DFT results

An isolated sheet of InGaSe₃ (C2/m, #12) (2 layers) was studied in r2SCAN+D3(BJ), where its me* equals 0.20 mₑ.